Relaxed structures from a DFT study of interstitial O near the interface of amorphous HfO2 on amorphous Al2O3

They can include metastable forms and reference structures, such as a clean host or a free molecule. Learned potentials proposed many of the starting structures, and made any amorphous part.

A periodic cell (Al52Hf40O159, charge -2), relaxed in r2SCAN:
251
Lattice="11 0 0 0 11 0 0 0 23.3476" pbc="T T T"
Al 7.747 5.781 0.033
O 0.752 4.66 0.173
Hf 10.983 6.7 0.377
O 2.308 0.145 0.544
Hf 4.679 2.349 0.46
O 9.647 3.148 0.575
O 3.832 5.486 0.55
O 6.849 7.229 0.66
Hf 8.146 1.886 0.826
Hf 4.363 10.121 1.04
Hf 7.842 8.95 1.097
O 9.637 8.044 1.247
O 1.209 8.232 1.321
O 8.461 10.974 1.416
O 4.288 7.862 1.455
O 7.485 5.027 1.64
O 0.966 2.002 1.693
Hf 5.368 5.85 1.943
O 6.151 9.868 1.915
O 4.293 1.157 1.967
O 5.065 3.777 1.992
O 10.194 5.626 2.06
Hf 0.07 3.806 2.204
O 7 1.787 2.587
O 3.217 9.989 2.713
Hf 2.209 0.779 2.844
Hf 10.65 8.561 3.047
O 1.647 4.437 3.116
Hf 2.827 8.031 3.102
O 8.359 9.125 3.191
O 0.497 10.405 3.156
Hf 8.462 5.295 3.395
O 3.865 6.299 3.362
Hf 7.316 10.931 3.417
O 9.549 3.48 3.545
O 6.577 6.474 3.557
Hf 5.318 2.649 3.691
O 1.089 7.301 3.723
O 9.401 7.04 4.119
O 3.579 1.778 4.182
O 8.966 0.574 4.444
O 7.106 3.956 4.368
O 1.284 1.295 4.561
O 4.56 4.251 4.627
Hf 2.671 5.158 4.652
Hf 7.491 7.96 4.744
O 6.365 9.767 4.813
O 3.26 8.518 4.968
O 6.491 1.52 5.126
Hf 8.441 2.502 5.068
O 10.677 9.051 5.094
Hf 10.864 0.061 5.218
O 2.053 3.548 5.669
Hf 5.771 5.557 5.657
O 7.814 6.012 5.704
O 5.803 7.572 5.911
O 10.097 5.002 6.022
O 1.367 6.038 6.04
Hf 10.605 7.173 5.974
O 4.215 0.237 6.148
Hf 2.668 1.616 6.122
O 10.3 2.054 6.141
Hf 4.673 9.258 6.062
O 8.535 8.514 6.302
O 3.861 5.869 6.489
O 1.46 10.937 6.68
O 8.128 3.156 6.923
O 4.433 2.817 7.008
Hf 0.661 4.104 6.989
Hf 5.708 1.226 7.191
O 0.985 8.181 7.293
O 9.942 10.615 7.342
Hf 8.497 5.087 7.442
O 7.775 0.82 7.462
O 6.345 5.023 7.533
Hf 7.977 9.834 7.574
Hf 2.581 6.931 7.675
O 5.924 10.11 7.74
O 1.608 2.354 7.845
O 9.721 6.839 7.803
O 3.742 8.666 7.868
Hf 9.506 1.737 8.024
Hf 0.688 9.936 8.255
O 10.126 3.774 8.392
O 1.541 5.284 8.39
Hf 4.956 4.016 8.62
O 3.937 0.804 8.729
O 6.074 2.334 8.933
O 4.164 5.871 9.301
O 8.467 9.197 9.342
O 0.039 0.768 9.355
Hf 4.327 9.915 9.425
O 8.43 5.44 9.498
Hf 2.233 1.64 9.645
O 3.248 3.478 9.664
O 2.158 10.32 9.695
Hf 9.515 7.273 9.796
O 2.25 7.26 9.905
O 0.043 8.656 9.857
O 8.919 2.132 9.951
O 5.837 8.421 10.021
Hf 2.22 5.176 10.275
O 0.86 3.686 10.539
Hf 9.608 3.99 10.479
O 5.897 10.903 10.471
O 5.637 3.954 10.784
Hf 5.595 1.856 10.859
O 10.61 5.968 10.943
Hf 4.571 7.101 10.86
Hf 7.324 9.549 11.022
O 3.654 8.921 11.209
Hf 10.241 0.795 11.272
O 3.724 1.473 11.298
Hf 1.54 8.833 11.288
O 8.443 7.772 11.425
O 1.31 1.385 11.623
O 8.306 0.233 11.746
O 8.271 4.386 12.01
Al 6.542 4.704 12.044
O 3.231 5.908 11.983
O 6.179 6.449 12.002
O 10.189 2.661 12.086
O 0.038 10.066 12.093
Al 0.9 3.121 12.233
O 6.495 2.03 12.67
Al 10.779 6.206 12.711
Al 2.77 1.155 12.789
O 1.123 7.394 12.768
Al 7.56 7.261 12.928
O 6.998 9.033 12.941
O 0.674 4.721 13.089
Al 8.169 1.3 13.29
O 2.161 10.453 13.331
O 2.246 2.856 13.402
O 9.128 6.255 13.517
Al 2.734 6.561 13.6
O 4.273 0.616 13.711
O 9.877 0.707 13.669
O 6.605 4.511 13.834
Al 0.373 10.625 13.882
Al 8.399 4.503 13.956
O 3.461 8.139 14.004
Al 5.67 1.51 14.186
O 8.669 2.773 14.268
O 4.399 5.81 14.411
Al 3.634 9.969 14.378
O 7.072 0.442 14.497
Al 6.875 9.676 14.578
Al 1.538 4.048 14.703
O 6.806 7.197 14.665
Al 10.246 2.085 14.921
Al 4.906 7.5 14.941
O 0.876 1.155 14.96
Al 5.397 4.566 15.1
O 1.975 5.792 15.063
O 5.25 9.343 15.052
O 10.822 9.59 15.195
O 5.254 2.741 15.409
O 10.845 3.791 15.359
O 8.219 9.157 15.592
O 8.435 5.162 15.787
Al 8.173 7.303 15.872
O 3.161 10.806 15.915
O 2.402 3.145 16.034
Al 2.186 1.312 16.113
O 9.94 7.077 16.219
O 9.646 1.202 16.32
Al 9.268 10.412 16.347
Al 10.254 5.196 16.434
Al 0.03 8.454 16.519
O 4.246 7.249 16.599
Al 2.356 6.298 16.782
O 5.827 4.829 16.855
Al 5.545 2.437 17.204
O 1.605 7.928 17.173
O 7.289 2.861 17.349
Al 7.61 4.662 17.303
O 0.746 5.56 17.327
O 7.244 7.213 17.41
Al 3.992 10.687 17.518
O 7.97 0 17.569
O 5.424 0.754 17.553
Al 8.532 1.655 17.571
O 10.299 9.721 17.613
O 2.635 1.468 17.823
Al 2.606 3.349 17.811
Al 5.479 7.715 17.763
O 3.186 5.173 17.904
O 9.623 4.42 17.963
O 5.235 9.414 18.002
O 4.41 3.175 18.425
O 2.558 10.123 18.42
Al 4.889 4.995 18.453
Al 6.62 10.454 18.563
Al 1.922 8.592 18.789
O 1.203 3.572 18.905
Al 0.211 5.067 18.979
O 7.561 5.139 19.028
O 9.146 2.091 19.132
O 5.317 6.616 19.108
Al 7.874 7.062 19.184
Al 10.591 10.418 19.242
O 7.453 8.974 19.351
O 0.605 0.83 19.501
O 9.586 6.84 19.462
Al 2.411 0.478 19.647
Al 8.824 3.897 19.575
O 0.422 8.916 19.641
O 1.058 6.301 20.044
O 3.021 8 20.015
O 4.123 0.004 20.111
O 6.769 0.553 20.076
Al 0.792 2.474 20.25
O 5.252 4.478 20.273
Al 8.307 1.329 20.536
O 2.555 2.086 20.462
Al 3.84 3.276 20.503
O 10.342 4.155 20.542
Al 10.802 7.511 20.456
O 9.382 10.764 20.462
O 7.842 3.103 20.845
Al 5.749 6.12 20.912
Al 2.666 6.424 20.89
O 7.217 7.11 20.921
Al 3.744 9.389 20.988
Al 7.104 8.855 21.077
Al 5.39 0.461 21.231
O 2.844 4.623 21.227
O 2.071 10.253 21.163
O 5.532 9.507 21.393
O 5.022 2.348 21.474
Al 6.384 3.54 21.633
O 4.35 6.812 21.675
O 0.399 2.455 22.023
O 10.88 8.104 22.136
Al 9.399 10.63 22.227
O 8.432 1.089 22.323
O 6.494 5.147 22.32
Al 10.366 3.954 22.434
O 8.171 9.351 22.444
O 2 6.652 22.627
O 9.422 5.612 22.751
O 3.417 8.985 22.814
Hf 1.343 9.556 22.871
O 5.116 0.443 23.018
Al 2.5 4.651 23.006
O 10.934 10.945 22.993
Al 1.319 1.588 23.326
O 6.617 2.791 23.305
O 2.804 2.876 23.303
Al 3.649 7.201 23.251

A periodic cell (Al52Hf40O159), relaxed in r2SCAN:
251
Lattice="11 0 0 0 11 0 0 0 23.3476" pbc="T T T"
Al 7.782 5.731 0.011
Al 3.29 7.129 0.065
O 0.755 4.507 0.153
Hf 0.044 6.543 0.25
Hf 4.704 2.309 0.446
Hf 1.182 9.482 0.352
O 2.417 0.146 0.538
O 9.672 3.089 0.531
O 3.754 5.428 0.542
O 7.104 7.247 0.654
Hf 8.178 1.848 0.826
Hf 4.493 9.999 0.979
O 10.037 8.228 1.144
Hf 8.05 8.94 1.084
O 1.721 7.572 1.195
O 4.416 7.81 1.358
O 8.592 10.976 1.477
O 7.48 4.963 1.606
O 0.991 1.932 1.676
O 6.301 9.828 1.791
Hf 5.358 5.823 1.872
O 4.398 1.137 1.995
O 5.067 3.75 1.967
O 10.195 5.646 2.024
Hf 0.074 3.764 2.157
O 0.876 9.838 2.36
O 7.053 1.755 2.624
O 3.43 9.928 2.669
Hf 2.342 0.719 2.758
O 1.647 4.402 3.051
Hf 2.882 7.991 3.092
Hf 10.651 8.31 3.142
O 8.427 9.017 3.164
O 3.895 6.272 3.338
Hf 8.428 5.248 3.353
Hf 7.377 10.881 3.372
O 9.541 3.466 3.535
O 6.584 6.444 3.507
Hf 5.286 2.623 3.673
O 1.167 7.168 3.729
O 3.475 1.819 4.133
O 9.407 6.95 4.187
O 7.083 3.951 4.35
O 1.25 0.849 4.442
O 8.956 0.541 4.489
O 4.503 4.217 4.616
Hf 2.597 5.148 4.615
Hf 7.451 7.921 4.738
O 6.339 9.735 4.717
O 3.196 8.509 4.977
O 10.755 9.144 4.968
Hf 8.384 2.492 5.059
O 6.445 1.542 5.156
Hf 10.759 0.091 5.484
O 1.893 3.501 5.571
Hf 5.705 5.541 5.649
O 7.739 6.033 5.752
O 5.748 7.572 5.872
Hf 4.631 9.271 6.026
O 4.169 0.251 6.071
Hf 2.62 1.617 6.099
O 10.046 5.071 6.119
O 1.319 6.039 6.055
Hf 10.527 7.17 6.081
O 10.275 2.069 6.182
O 8.566 8.598 6.223
O 3.804 5.846 6.478
O 1.41 0.009 6.825
O 8.091 3.164 6.913
O 4.332 2.805 6.995
Hf 0.627 4.121 7.017
Hf 5.641 1.228 7.186
O 0.909 8.202 7.312
O 9.898 10.611 7.41
O 7.722 0.812 7.506
O 6.27 5 7.527
Hf 8.417 5.1 7.486
Hf 7.917 9.824 7.586
Hf 2.545 6.947 7.662
O 5.875 10.104 7.68
O 1.591 2.418 7.832
O 3.694 8.687 7.844
O 9.59 6.913 7.853
Hf 9.418 1.787 8.087
O 10.06 3.797 8.418
O 1.487 5.327 8.406
Hf 0.643 9.928 8.363
O 3.858 0.774 8.645
Hf 4.864 4.024 8.619
O 5.991 2.351 8.921
O 4.111 5.897 9.296
O 10.986 0.81 9.369
O 8.393 9.233 9.373
Hf 4.281 9.919 9.418
O 8.369 5.473 9.539
Hf 2.213 1.65 9.604
O 3.167 3.514 9.68
O 2.121 10.335 9.745
O 2.209 7.307 9.918
Hf 9.427 7.321 9.861
O 10.984 8.68 9.917
O 8.845 2.176 9.995
O 5.798 8.444 10.011
Hf 2.169 5.232 10.295
O 5.861 10.938 10.407
Hf 9.572 4.044 10.522
O 0.768 3.787 10.555
O 5.61 3.98 10.788
Hf 5.618 1.888 10.874
Hf 4.547 7.121 10.862
O 10.525 6.043 11.005
Hf 7.249 9.597 11.066
O 3.727 1.494 11.22
O 3.64 8.942 11.223
Hf 10.195 0.831 11.293
Hf 1.523 8.879 11.342
O 8.373 7.855 11.491
O 1.291 1.444 11.577
O 8.251 0.262 11.769
O 3.207 5.95 12
O 6.14 6.478 12.029
O 10.163 2.685 12.116
O 8.244 4.426 12.054
Al 6.508 4.731 12.066
O 10.991 10.111 12.103
Al 0.871 3.168 12.22
Al 2.756 1.21 12.708
O 6.491 2.083 12.695
Al 10.741 6.27 12.765
O 1.112 7.446 12.819
Al 7.485 7.315 12.972
O 6.836 9.082 12.995
O 0.64 4.771 13.093
O 2.143 10.462 13.214
Al 8.136 1.322 13.33
O 2.257 2.915 13.34
O 4.28 0.639 13.602
O 9.068 6.327 13.562
Al 2.738 6.614 13.613
O 9.829 0.717 13.69
O 6.573 4.564 13.864
Al 0.351 10.664 13.871
Al 8.366 4.53 13.982
O 3.542 8.194 13.98
Al 5.642 1.541 14.185
Al 3.604 10.023 14.245
O 8.64 2.798 14.302
O 7.029 0.464 14.525
O 4.373 5.848 14.469
Al 1.527 4.113 14.658
O 6.753 7.288 14.734
Al 6.837 9.699 14.663
O 0.884 1.212 14.861
Al 10.235 2.113 14.911
Al 4.892 7.519 15
Al 5.373 4.587 15.138
O 1.949 5.862 15.06
O 10.847 9.632 15.217
O 10.845 3.81 15.343
O 5.178 9.484 15.275
O 5.236 2.762 15.42
O 8.233 9.171 15.614
O 8.431 5.191 15.794
O 3.132 10.875 15.752
Al 8.214 7.294 15.875
Al 2.219 1.39 15.99
O 2.433 3.238 15.954
O 9.988 7.071 16.199
O 9.69 1.212 16.332
Al 10.267 5.194 16.425
Al 9.329 10.411 16.359
Al 0.068 8.444 16.508
O 4.271 7.304 16.659
Al 2.332 6.285 16.8
O 5.848 4.88 16.882
Al 4.328 10.327 17.018
Al 5.549 2.375 17.193
O 1.629 7.923 17.171
Al 7.635 4.693 17.337
O 0.764 5.508 17.329
O 5.411 0.68 17.412
O 7.284 2.864 17.383
O 7.347 7.149 17.46
O 8.04 0 17.602
Al 8.562 1.671 17.574
O 10.34 9.667 17.637
O 2.523 1.592 17.693
Al 2.549 3.421 17.753
Al 5.594 7.603 17.784
O 3.212 5.175 17.911
O 9.615 4.431 17.953
O 5.492 9.311 17.972
O 2.9 10.091 18.158
O 4.431 3.149 18.424
Al 4.919 4.966 18.471
Al 6.776 10.356 18.625
Al 2.121 8.669 18.709
O 1.182 3.548 18.919
Al 0.186 5.037 18.994
O 9.189 2.095 19.141
O 7.622 5.151 19.082
Al 2.622 0.573 19.174
O 5.334 6.582 19.165
Al 10.692 10.376 19.225
Al 7.975 7.037 19.256
O 0.798 0.7 19.442
O 7.58 8.932 19.445
O 9.682 6.976 19.525
Al 8.837 3.883 19.594
O 0.695 9.01 19.704
O 4.307 0.111 19.927
O 3.072 7.845 19.919
O 1.075 6.257 19.969
O 6.827 0.488 20.105
Al 0.943 2.335 20.188
O 2.688 2.007 20.308
O 5.35 4.444 20.278
Al 3.965 3.187 20.392
O 9.491 10.79 20.42
Al 8.359 1.316 20.543
O 10.306 4.231 20.544
Al 10.985 7.581 20.465
O 3.241 10.429 20.739
Al 2.653 6.273 20.768
O 7.883 3.078 20.887
Al 5.736 6.105 20.976
O 7.233 7.056 20.987
O 2.977 4.523 21.125
Al 3.954 8.757 21.202
Al 7.206 8.799 21.151
Al 5.446 0.401 21.272
O 5.087 2.288 21.456
O 5.591 9.45 21.451
Al 6.411 3.519 21.65
O 4.337 6.967 21.744
O 0.452 2.4 21.918
O 0.071 8.096 22.184
Al 9.539 10.625 22.162
O 8.506 1.037 22.328
Al 10.372 3.868 22.358
O 6.418 5.127 22.403
O 1.941 6.343 22.43
O 8.327 9.342 22.428
O 9.437 5.539 22.725
O 3.109 8.919 22.836
Al 2.505 4.551 22.904
O 0.076 10.949 22.916
O 5.178 0.404 23.027
O 2.827 2.79 23.233
Al 1.346 1.537 23.278
O 6.641 2.744 23.311

A periodic cell (Al52Hf40O159), relaxed in r2SCAN:
251
Lattice="11 0 0 0 11 0 0 0 23.3476" pbc="T T T"
O 0.797 4.477 0.109
Hf 0.079 6.529 0.254
Hf 1.159 9.503 0.255
Hf 4.785 2.365 0.47
O 9.741 3.023 0.502
O 3.787 5.507 0.512
O 7.069 7.241 0.661
Hf 8.212 1.81 0.806
O 2.661 10.942 0.757
Hf 4.598 9.914 0.947
O 1.747 7.588 1.116
Hf 8.085 8.912 1.123
O 10.019 8.125 1.189
O 4.418 7.855 1.296
O 8.562 10.958 1.508
O 1.16 1.928 1.625
O 7.534 4.979 1.594
Hf 5.372 5.888 1.859
O 6.342 9.797 1.858
O 5.127 3.841 1.956
O 10.246 5.577 2.019
O 4.444 1.318 2.079
Hf 0.1 3.743 2.165
O 0.988 9.743 2.362
O 7.094 1.787 2.614
O 3.573 10.006 2.691
Hf 2.463 0.786 2.846
Hf 2.859 8.084 3.04
O 1.676 4.375 3.054
Hf 10.684 8.334 3.157
O 8.47 9.037 3.2
Hf 8.459 5.248 3.331
O 3.882 6.357 3.294
Hf 7.398 10.91 3.388
O 9.576 3.452 3.535
O 6.617 6.465 3.503
Hf 5.325 2.689 3.665
O 1.194 7.153 3.69
O 3.522 1.886 4.214
O 9.429 6.941 4.181
O 7.119 3.975 4.351
O 8.988 0.562 4.498
O 1.28 0.887 4.453
O 4.517 4.297 4.585
Hf 2.595 5.226 4.587
Hf 7.467 7.936 4.741
O 6.381 9.764 4.759
O 3.183 8.58 4.937
O 10.788 9.162 4.983
O 6.465 1.569 5.143
Hf 8.41 2.51 5.066
Hf 10.791 0.111 5.496
O 1.925 3.558 5.588
Hf 5.704 5.579 5.664
O 7.735 6.075 5.793
O 5.743 7.604 5.857
Hf 4.623 9.297 6.013
O 4.178 0.276 6.085
O 10.032 5.079 6.121
O 1.301 6.075 6.05
Hf 10.5 7.187 6.095
Hf 2.647 1.675 6.152
O 10.294 2.094 6.192
O 8.6 8.598 6.229
O 3.792 5.91 6.451
O 1.422 0.038 6.847
O 8.091 3.173 6.922
O 4.347 2.83 7.002
Hf 0.625 4.148 7.007
Hf 5.663 1.244 7.175
O 0.896 8.22 7.323
O 9.903 10.627 7.409
O 7.735 0.821 7.49
O 6.258 5.013 7.537
Hf 8.408 5.109 7.498
Hf 7.918 9.834 7.573
Hf 2.531 6.969 7.659
O 5.875 10.127 7.687
O 1.586 2.453 7.848
O 3.683 8.711 7.83
O 9.591 6.911 7.872
Hf 9.425 1.802 8.089
O 10.059 3.812 8.425
O 1.481 5.348 8.405
Hf 0.641 9.944 8.371
Hf 4.878 4.03 8.646
O 3.84 0.799 8.651
O 5.999 2.345 8.927
O 4.108 5.903 9.295
O 10.986 0.825 9.375
O 8.383 9.242 9.364
Hf 4.268 9.937 9.411
Hf 2.198 1.667 9.62
O 8.36 5.48 9.55
O 3.17 3.524 9.686
O 2.115 10.348 9.756
O 2.223 7.323 9.929
Hf 9.427 7.331 9.869
O 10.982 8.686 9.924
O 8.844 2.179 9.995
O 5.783 8.452 10.002
Hf 2.166 5.238 10.291
O 5.842 10.941 10.415
Hf 9.572 4.05 10.519
O 0.774 3.782 10.556
O 5.609 3.981 10.782
Hf 5.602 1.885 10.877
Hf 4.526 7.14 10.859
O 10.527 6.044 11.005
Hf 7.234 9.598 11.058
O 3.712 1.506 11.238
O 3.636 8.963 11.232
Hf 10.178 0.839 11.296
Hf 1.518 8.892 11.353
O 8.365 7.864 11.492
O 1.275 1.442 11.591
O 8.232 0.266 11.765
O 8.235 4.426 12.047
O 3.2 5.946 12
O 6.127 6.488 12.02
O 10.154 2.694 12.117
Al 6.502 4.746 12.052
O 10.969 10.111 12.103
Al 0.863 3.171 12.225
Al 2.737 1.204 12.72
O 6.467 2.072 12.698
Al 10.735 6.268 12.767
O 1.106 7.445 12.826
Al 7.472 7.319 12.968
O 6.817 9.084 12.992
O 0.633 4.769 13.098
O 2.119 10.447 13.207
Al 8.112 1.316 13.329
O 2.24 2.905 13.356
O 4.251 0.625 13.622
O 9.057 6.327 13.556
Al 2.727 6.599 13.614
O 9.811 0.718 13.681
O 6.563 4.569 13.846
Al 0.327 10.656 13.868
Al 8.355 4.525 13.965
O 3.532 8.184 13.983
Al 5.619 1.53 14.185
Al 3.574 10.007 14.244
O 8.619 2.793 14.3
O 7.01 0.459 14.528
O 4.358 5.845 14.47
Al 1.517 4.084 14.669
O 6.737 7.285 14.729
Al 6.82 9.693 14.661
O 0.86 1.188 14.878
Al 10.213 2.1 14.909
Al 4.88 7.51 15.004
Al 5.366 4.585 15.12
O 1.94 5.833 15.062
O 10.814 9.62 15.209
O 10.829 3.791 15.335
O 5.163 9.481 15.291
O 5.213 2.77 15.396
O 8.216 9.159 15.609
O 8.414 5.184 15.78
O 3.077 10.819 15.758
Al 8.195 7.28 15.872
Al 2.186 1.342 16.028
O 2.403 3.192 15.975
O 9.968 7.057 16.195
O 9.651 1.19 16.322
Al 10.246 5.17 16.416
Al 9.312 10.392 16.352
Al 0.042 8.431 16.494
O 4.274 7.314 16.666
Al 2.294 6.256 16.796
O 5.847 4.873 16.861
Al 4.326 10.29 16.989
O 1.612 7.91 17.135
Al 5.512 2.365 17.164
Al 7.631 4.643 17.311
O 0.733 5.491 17.327
O 5.321 0.688 17.371
O 7.25 2.83 17.36
O 7.339 7.165 17.464
Al 8.52 1.637 17.562
O 10.338 9.669 17.635
O 8.007 10.962 17.607
O 2.498 1.547 17.736
Al 2.542 3.385 17.765
Al 5.59 7.602 17.793
O 9.592 4.366 17.915
O 3.196 5.159 17.891
O 5.487 9.312 18.01
O 2.927 10.069 18.17
O 4.417 3.147 18.405
Al 4.912 4.958 18.438
Al 2.095 8.655 18.665
Al 6.808 10.28 18.67
O 1.161 3.528 18.922
Al 0.169 5.037 18.999
O 7.62 5.123 19.045
O 9.145 2.047 19.131
Al 2.707 0.5 19.236
O 5.317 6.56 19.155
Al 7.988 6.985 19.246
Al 10.686 10.357 19.239
O 0.862 0.613 19.534
O 9.707 6.92 19.478
O 7.579 8.874 19.497
Al 8.829 3.849 19.566
O 0.682 8.982 19.691
O 1.122 6.263 19.917
O 3.08 7.923 19.889
O 6.694 0.444 20.085
Al 1.003 2.283 20.151
O 2.756 1.994 20.28
O 5.392 4.414 20.252
Al 3.999 3.202 20.383
Al 10.993 7.538 20.445
O 9.438 10.766 20.395
Al 8.262 1.277 20.523
O 10.261 4.287 20.518
O 3.848 10.65 20.464
Al 2.707 6.324 20.721
O 7.886 3.053 20.873
Al 5.725 6.074 20.964
O 7.258 6.968 20.983
O 3.011 4.551 21.069
Al 3.982 8.903 21.098
Al 7.194 8.7 21.203
Al 5.293 0.331 21.283
O 5.097 2.254 21.432
Al 6.419 3.497 21.633
O 5.643 9.39 21.605
O 4.336 6.964 21.67
O 0.439 2.442 21.843
Al 9.417 10.56 22.135
O 0.044 8.03 22.162
O 8.387 0.972 22.301
Al 10.348 3.902 22.321
O 6.395 5.101 22.407
O 1.956 6.353 22.375
O 8.307 9.24 22.453
O 9.437 5.519 22.738
O 3.113 8.936 22.698
O 2.21 0.343 22.764
Al 2.564 4.653 22.856
O 5.181 0.427 23.077
O 10.766 10.736 23.127
Al 1.444 1.913 23.208
O 2.939 2.929 23.209
O 6.691 2.759 23.304
Al 7.77 5.733 23.338
Al 3.308 7.188 23.324
